Task: estimate the DFT (r2SCAN) result for Sr4GaBi [C2/c].
Answer: average Sr Bader charge 1.14 e, average Ga Bader charge -2.34 e and average Bi Bader charge -2.22 e